At the GGA-PBEsol level, CCr₂Rh₂ [R3̄m] shows a heat of formation of -0.16 eV/atom.
At the PBEsol+DMFT level, IrMnZr [Imma] shows a maximum dynamically screened moment of a d shell in the paramagnetic state of 1.869 μ_B, a maximum instantaneous local moment of a d shell of 2.644 μ_B and a quasiparticle mass renormalisation of 3.021.
At the GGA-PBEsol level, NiPtRu₂Si₂ [P4/mmm] shows a lowest Γ-point phonon frequency excluding acoustic modes (imaginary reported as negative) of 92.95 1/cm.
At the HSE level, CuNa₂S₄Sb [I4̄2m] (remark: doubtful: it includes the strain energy of another functional's geometry) shows a heat of formation of -0.61 eV/atom.